| Compound | Case | Theory | Remark | Energy change on adsorption of the intact molecule (negative if bound) [eV] |
|---|---|---|---|---|
| amorphous WO₃ with 4.1 OH/nm² (model of the native oxide on W) | tetrakis(dimethylamido)hafnium adsorbed on a full inhibitor layer of 3-hexyne (bound by hexyne + H* → C6H11*; 2.7 per nm²), less one molecule per cell,, 1.46 nm² periodic slab model | optB88-vdW//r2SCAN+rVV10 | not checked against measurements; one patch of a glass that a learned potential made | -1.29 |
| pristine W(110) | MoCl5 adsorbed on a full inhibitor layer of 1-octanethiol (bound by OctSH → C8H17S* + ½ H2; 6.1 per nm²), less one molecule per cell,, 1.48 nm² periodic slab model | rev-vdW-DF2//r2SCAN+rVV10 | not checked against measurements; it binds more strongly between the inhibitors; the adsorbed precursor is ionized, so this holds only at about one per cell | -0.99 |
| native oxide of Co metal (wurtzite CoO(0001) model, 5.7 bridging OH groups per nm²) | tricarbonyl(trimethylenemethane)ruthenium adsorbed on a full inhibitor layer of butylphosphonic acid (bound by BuPO3H2 → PC4H10O3* + H*; 2.8 per nm²), 1.40 nm² periodic slab model | HSE06-D3(BJ)//r2SCAN+rVV10 | not checked against measurements | -0.62 |
| clean TiN(100) | bis(ethylcyclopentadienyl)ruthenium adsorbed on a full inhibitor layer of pentanenitrile (bound by BuCN → C5H8N* + ½ H2; 2.8 per nm²), 1.78 nm² periodic slab model | rev-vdW-DF2//r2SCAN+rVV10 | not checked against measurements | -0.77 |
| amorphous HfO2 with 6.7 OH per nm² | tetrakis(dimethylamido)hafnium adsorbed on a full inhibitor layer of benzoic acid (bound by PhCOOH + OH* → C7H5O2* + H2O; 5.0 per nm²), 1.19 nm² cell | rev-vdW-DF2//r2SCAN+rVV10 | not checked against measurements; one patch of a glass that a learned potential made | -0.65 |
| bare Ru(10-10) | tetrakis(dimethylamido)hafnium adsorbed, 0.92 nm² cell | optB88-vdW//r2SCAN+rVV10 | not checked against measurements; crowded by its periodic images; its electronic state is in doubt; r2SCAN+rVV10's magnetism here may be an artefact | -4.13 |
| amorphous Si₃N₄ surface with 4.3 NH₂ nm⁻² and 4.3 NH nm⁻² | bis(cyclopentadienyl)dihydridomolybdenum adsorbed on a full inhibitor layer of acetic acid (bound by AcOH + NH2* → C2H3O2* + NH3; 4.3 per nm²), 1.16 nm² periodic slab model | optB88-vdW//r2SCAN+rVV10 | not checked against measurements; one patch of a glass that a learned potential made; the slab has a lower form | -1.03 |
| bare Mo(110) | MoO2Cl2 adsorbed on a full inhibitor layer of 1-octanethiol (bound by OctSH → C8H17S* + ½ H2; 5.9 per nm²), less one molecule per cell,, 1.54 nm² cell | optB88-vdW//r2SCAN+rVV10 | not checked against measurements; it binds more strongly between the inhibitors; the adsorbed precursor has a lower state, perhaps behind a barrier; the reference layer relaxed to a lower form | -0.77 |
| Si₀.₅Ge₀.₅(100)(2×1) at 1 ML Cl coverage (one Cl on each dimer atom) | GeCl4 adsorbed, 1.22 nm² periodic slab model | ωB97M-V//r2SCAN+rVV10 | not checked against measurements; one random arrangement of the alloy | -0.34 |
| hydroxylated m-ZrO₂(1̄11) slab carrying 4.5 bridging OH per nm² | tris(acetylacetonato)ruthenium adsorbed, 1.33 nm² periodic slab model | r2SCAN+rVV10 | not checked against measurements; a lower, reacted state exists | -1.35 |
| amorphous Al2O3 with 7.2 OH per nm² | MoCl5 adsorbed on a full inhibitor layer of phenylphosphonic acid (bound by PhPO3H2 + OH* → PC6H6O3* + H2O; 3.6 per nm²), less one molecule per cell,, 1.11 nm² cell | rev-vdW-DF2//r2SCAN+rVV10 | not checked against measurements; one patch of a glass that a learned potential made; the reference layer relaxed to a lower form; the slab has a lower form | -0.86 |
| clean NiAl(110) | tricarbonyl(trimethylenemethane)ruthenium adsorbed, 0.92 nm² periodic slab model | RPBE//r2SCAN+rVV10 | not checked against measurements; the adsorbed molecule has a nearly broken bond | 0.91 |
| OH/H-terminated Si(100)-(2×1) (one of each per dimer, all OH on the same side of the dimer row) | tetrakis(dimethylamido)hafnium adsorbed on a full inhibitor layer of (dimethylamino)trimethylsilane (bound by SiMe3(NMe2) + H* → SiC3H9* + C2H7N; 3.4 per nm²), less one molecule per cell,, 1.18 nm² periodic slab model | optB88-vdW//r2SCAN+rVV10 | not checked against measurements | -1.14 |
| α-cristobalite SiO2(101) with 4.9 Si-H per nm² | methoxo(methyl)bis(methylcyclopentadienyl)hafnium adsorbed, 1.63 nm² cell | optB88-vdW//r2SCAN+rVV10 | not checked against measurements | -0.84 |
| clean CoSi₂(111) terminated by a Si-Co-Si trilayer | HfCl4 adsorbed on a full inhibitor layer of aniline (bound by aniline → C6H6N* + H*; 3.6 per nm²), 1.10 nm² periodic slab model | optB88-vdW//r2SCAN+rVV10 | not checked against measurements | -0.74 |
| disordered RuO₂ adlayer on Ru(0001) with surface OH coverage of 3.8 per nm² (model of native RuOx on Ru) | H2 adsorbed on a full inhibitor layer of aniline (bound by aniline + OH* → C6H6N* + H2O; 3.8 per nm²), 1.57 nm² periodic slab model | RPBE//r2SCAN+rVV10 | r2SCAN+rVV10 missed its lab check on layers' densities and losses; its electronic state is in doubt; one patch of a glass that a learned potential made | 0.15 |
| pristine Cu(100) | HfCl4 adsorbed on a full inhibitor layer of butanethiol (bound by BuSH → C4H9S* + ½ H2; 5.9 per nm²), less one molecule per cell,, 1.01 nm² periodic slab model | r2SCAN+rVV10 | not checked against measurements; the adsorbed precursor has a lower state, perhaps behind a barrier; the reference layer relaxed to a lower form | -0.44 |
| pristine Co(0001) | MoCl5 adsorbed on a full inhibitor layer of butylphosphonic acid (bound by BuPO3H2 → PC4H10O3* + ½ H2; 5.4 per nm²), less one molecule per cell,, 1.47 nm² periodic slab model | rev-vdW-DF2//r2SCAN+rVV10 | not checked against measurements; it binds more strongly between the inhibitors; the adsorbed precursor is ionized, so this holds only at about one per cell | -1.18 |
| bare cubic TaN(100), distorted | tris(acetylacetonato)ruthenium adsorbed, 1.54 nm² cell | optB88-vdW//r2SCAN+rVV10 | not checked against measurements; a structure isn't fully relaxed; crowded by its periodic images; its electronic state is in doubt; the adsorbed molecule has a nearly broken bond; the ideal slab's distortion is peculiar to this cell | -6.52 |
| amorphous Ta₂O₅ (4.7 OH nm⁻²) after the ligand exchange O-H* + RuCp2 → O-Ru(C₅H₅)* + CpH | H2 adsorbed, 1.27 nm² periodic slab model | rev-vdW-DF2//r2SCAN+rVV10 | not checked against measurements; a bond of the adsorbed molecule is much longer than in the gas; one patch of a glass that a learned potential made; the reference surface relaxed to a lower form; the slab has a lower form | -0.37 |
| OH-terminated wurtzite ZnO(0001) with a bridging hydroxyl density of 5.6 nm⁻² | tetrakis(dimethylamido)hafnium adsorbed on a full inhibitor layer of aniline (bound by aniline + OH* → C6H6N* + H2O; 4.9 per nm²), less one molecule per cell,, 1.44 nm² periodic slab model | optB88-vdW//r2SCAN+rVV10 | not checked against measurements; the polar slab has an unscreened field | -0.92 |
| bare W-terminated (0001) WC | tetrakis(ethylmethylamido)hafnium adsorbed, 0.88 nm² periodic slab model | rev-vdW-DF2//r2SCAN+rVV10 | not checked against measurements; a lower, reacted state exists; crowded by its periodic images | -3.56 |